With DFT (r2SCAN), we obtain for YCo4Ni (space group P63/mmc) a magnetic moment of 1.1 μB/atom.

Calculations on Sr2CuCoO4 (space group Pmmm) with DFT (r2SCAN) yield a magnetic moment of 0.0 μB/atom.

Calculations on AgOsO3 (space group Pnma) with DFT (r2SCAN) yield a magnetic moment of 0.0 μB/atom.

Calculations on Rb2MgF6 (space group P2/m) with PBE0 yield a magnetic moment of 0.0 μB/atom.

Calculations on CsBaNbSe4 (space group P21/m) with DFT-PBE yield a magnetic moment of 0.0 μB/atom.

With r2SCAN+rVV10, we obtain for CoF3 (space group Imma) a magnetic moment of 0.0 μB/atom.

Calculations on Lu2CuO4 (space group I4/mmm) with DFT (r2SCAN) yield a magnetic moment of 0.0 μB/atom.

With DFT (r2SCAN), we obtain for TlIn2AlF6 (space group I4/mmm) a magnetic moment of 0.0 μB/atom.

Calculations on Er2HgSb2 (space group P4/nmm) with DFT (r2SCAN) (remark: 4f moments left out) yield a magnetic moment of 0.0 μB/atom.

With DFT (r2SCAN), we obtain for RhZn2 (space group Pnma) a magnetic moment of 0.0 μB/atom.

Calculations on KMo2Br7 (space group Fmm2) with hybrid DFT (HSE06) yield a magnetic moment of 0.0 μB/atom.

With r2SCAN+rVV10, we obtain for K3InBr4 (space group I4/mmm) a magnetic moment of 0.0 μB/atom.

With r2SCAN+rVV10, we obtain for BaCu(CO3)F2 (space group P63/m) a magnetic moment of 0.1 μB/atom.

Calculations on SrCdBiH (space group R-3m) with r2SCANh yield a magnetic moment of 0.0 μB/atom.

With DFT (r2SCAN), we obtain for Al2CO (space group Pmc21) a magnetic moment of 0.0 μB/atom.

With r2SCAN+U, we obtain for Na3Fe(CO3)(PO4) (space group P21/m) a magnetic moment of 0.0 μB/atom.

With DFT (r2SCAN), we obtain for BaAuSb (space group P63/mmc) a magnetic moment of 0.0 μB/atom.

Calculations on NaCuS (space group P63/mmc) with hybrid DFT (HSE06) yield a magnetic moment of 0.0 μB/atom.

Calculations on Ta2NbSi (space group Pnma) with DFT-PBE yield a magnetic moment of 0.0 μB/atom.

Calculations on La2BNI2 (space group Cm) with r2SCAN+rVV10 yield a magnetic moment of 0.0 μB/atom.

Calculations on Ta3IrB6 (space group Amm2) with DFT-PBE yield a magnetic moment of 0.0 μB/atom.

Calculations on TaWOs3Ir3 (space group P63/mmc) with DFT (r2SCAN) yield a magnetic moment of 0.0 μB/atom.

With DFT (r2SCAN), we obtain for Ti3VC3N (space group Pm-3m) a magnetic moment of 0.0 μB/atom.

Calculations on AgAlSi2S6 (space group I-42d) with DFT-PBE yield a magnetic moment of 0.0 μB/atom.